{"compound": "monoclinic Pt₃Si", "system": "(110)-oriented surface, film 4.5 angstroms in thickness", "method": "r2SCAN meta-GGA", "mean distance to the nearest neighbour [Å]": 2.349, "distance between the film's outermost nuclei [Å]": 2.265, "shortest distance between two atoms [Å]": 2.345}
{"compound": "Hf3ZrRh2", "space_group": "P4/mmm", "system": "(110) surface, 4.6 Å film", "method": "r2SCAN meta-GGA", "mean distance to the nearest neighbour [Å]": 2.657, "distance between the film's outermost nuclei [Å]": 2.326, "shortest distance between two atoms [Å]": 2.581}
{"compound": "TiVMo2N4", "space_group": "P3m1", "system": "(11-20) surface, 7.0 Å film", "method": "r2SCAN meta-GGA", "mean distance to the nearest neighbour [Å]": 2.000, "distance between the film's outermost nuclei [Å]": 5.619, "shortest distance between two atoms [Å]": 1.885}
{"compound": "Zn₃S₂Te", "space_group": "P6₃mc", "system": "(10-10)-oriented surface, film 10.3 angstroms in thickness", "method": "HSE06 hybrid DFT", "mean distance to the nearest neighbour [Å]": 2.335, "distance between the film's outermost nuclei [Å]": 9.492, "shortest distance between two atoms [Å]": 2.136}
{"compound": "BaSe₂S", "space_group": "P-42₁m", "system": "(100)-oriented surface, film 10.6 angstroms in thickness", "method": "HSE06 hybrid DFT", "mean distance to the nearest neighbour [Å]": 2.479, "distance between the film's outermost nuclei [Å]": 9.965, "shortest distance between two atoms [Å]": 2.205}
{"compound": "YBiSe", "space_group": "P4/nmm", "system": "(100)-oriented surface, film 8.4 angstroms in thickness", "method": "r2SCAN meta-GGA", "mean distance to the nearest neighbour [Å]": 2.871, "distance between the film's outermost nuclei [Å]": 7.026, "shortest distance between two atoms [Å]": 2.719}
{"compound": "HfNb₂Sb", "space_group": "Cmcm", "system": "(001)-oriented surface, film 3.6 angstroms in thickness", "method": "r2SCAN meta-GGA", "mean distance to the nearest neighbour [Å]": 2.668, "distance between the film's outermost nuclei [Å]": 2.433, "shortest distance between two atoms [Å]": 2.445}
{"compound": "AgAl", "space_group": "P4/nmm", "system": "(100)-oriented surface, film 7.1 angstroms in thickness", "method": "r2SCAN meta-GGA", "mean distance to the nearest neighbour [Å]": 2.757, "distance between the film's outermost nuclei [Å]": 5.621, "shortest distance between two atoms [Å]": 2.685}
{"compound": "TaCo₃", "space_group": "I4/mmm", "system": "(100)-oriented surface, film 7.2 angstroms in thickness", "method": "r2SCAN meta-GGA", "mean distance to the nearest neighbour [Å]": 2.491, "distance between the film's outermost nuclei [Å]": 5.481, "shortest distance between two atoms [Å]": 2.454}
{"compound": "SrAu2Al2", "space_group": "P4/nmm", "system": "(100) surface, 6.7 Å film", "method": "r2SCAN meta-GGA", "mean distance to the nearest neighbour [Å]": 2.702, "distance between the film's outermost nuclei [Å]": 4.793, "shortest distance between two atoms [Å]": 2.501}
{"compound": "Mg₂Ir₃Zn₆", "system": "(100)-oriented slab, thickness ≈ 9 Å, indices referred to the ordered cell, Cd substituted for the outermost Mg", "method": "DFT (PBEsol)", "mean distance to the nearest neighbour [Å]": 2.576, "height between the outermost atoms [Å]": 7.842, "distance from a replaced site to the nearest atom of the rest of the film [Å]": 2.714}
{"compound": "InAu₂Sb", "space_group": "R-3m", "system": "(11-20)-oriented surface, film 4.2 angstroms in thickness", "method": "r2SCAN meta-GGA", "mean distance to the nearest neighbour [Å]": 2.750, "distance between the film's outermost nuclei [Å]": 3.854, "shortest distance between two atoms [Å]": 2.722}
{"compound": "NdCo2As2", "space_group": "I4/mmm", "system": "(101) surface, 3.7 Å film", "method": "DFT (PBEsol)", "mean distance to the nearest neighbour [Å]": 2.377, "distance between the film's outermost nuclei [Å]": 2.797, "shortest distance between two atoms [Å]": 2.268}
{"compound": "CaMgAu₄In₂", "space_group": "R-3m", "system": "(11-20)-oriented surface, film 4.8 angstroms in thickness", "method": "r2SCAN meta-GGA", "mean distance to the nearest neighbour [Å]": 2.844, "distance between the film's outermost nuclei [Å]": 2.933, "shortest distance between two atoms [Å]": 2.781}
{"compound": "AgCu9", "space_group": "P4/mmm", "system": "(110) surface, 5.5 Å film", "method": "r2SCAN meta-GGA", "mean distance to the nearest neighbour [Å]": 2.486, "distance between the film's outermost nuclei [Å]": 4.151, "shortest distance between two atoms [Å]": 2.440}
{"compound": "BaMg₂S₃", "space_group": "Immm", "system": "(010)-oriented surface, film 5.2 angstroms in thickness", "method": "HSE06 hybrid DFT", "mean distance to the nearest neighbour [Å]": 2.564, "distance between the film's outermost nuclei [Å]": 2.953, "shortest distance between two atoms [Å]": 2.442}
{"compound": "Au6Ag2Ge", "space_group": "Cmmm", "system": "(010) surface, 14.1 Å film", "method": "r2SCAN meta-GGA", "mean distance to the nearest neighbour [Å]": 2.751, "distance between the film's outermost nuclei [Å]": 12.05, "shortest distance between two atoms [Å]": 2.690}
{"compound": "Na₃Sr₃Sb₂Bi", "space_group": "P-62m", "system": "(10-10)-oriented surface, film 14.2 angstroms in thickness", "method": "HSE06 hybrid DFT", "mean distance to the nearest neighbour [Å]": 3.199, "distance between the film's outermost nuclei [Å]": 12.86, "shortest distance between two atoms [Å]": 3.047}
{"compound": "InAl₃As₃Sb", "space_group": "P3m1", "system": "(11-20)-oriented surface, film 8.3 angstroms in thickness", "method": "HSE06 hybrid DFT", "mean distance to the nearest neighbour [Å]": 2.483, "distance between the film's outermost nuclei [Å]": 7.136, "shortest distance between two atoms [Å]": 2.398}
{"compound": "GeSi5C2", "space_group": "P3m1", "system": "(11-20) surface, 8.4 Å film", "method": "r2SCAN meta-GGA", "mean distance to the nearest neighbour [Å]": 2.006, "distance between the film's outermost nuclei [Å]": 8.163, "shortest distance between two atoms [Å]": 1.807}
{"compound": "CuZrF₆", "space_group": "C2/m", "system": "(001)-oriented surface, film 8.3 angstroms in thickness", "method": "r2SCAN meta-GGA", "mean distance to the nearest neighbour [Å]": 1.921, "distance between the film's outermost nuclei [Å]": 8.072, "shortest distance between two atoms [Å]": 1.898}
{"compound": "SrAg₂GeSi", "space_group": "I4mm", "system": "(100)-oriented surface, film 6.6 angstroms in thickness", "method": "r2SCAN meta-GGA", "mean distance to the nearest neighbour [Å]": 2.626, "distance between the film's outermost nuclei [Å]": 4.800, "shortest distance between two atoms [Å]": 2.333}
{"compound": "VRh8", "system": "(100) film, about 8 Å thick ({110} on the underlying cubic axes), with Ni for the outermost Rh", "method": "DFT (PBEsol)", "mean distance to the nearest neighbour [Å]": 2.459, "height between the outermost atoms [Å]": 6.288, "distance from a replaced site to the nearest atom of the rest of the film [Å]": 2.399}
{"compound": "La₂Ni₃Si₂", "system": "(001)-oriented slab, thickness ≈ 12 Å, indices referred to the ordered cell, Pd substituted for the outermost Ni", "method": "DFT (PBEsol)", "mean distance to the nearest neighbour [Å]": 2.536, "height between the outermost atoms [Å]": 10.96, "distance from a replaced site to the nearest atom of the rest of the film [Å]": 2.383}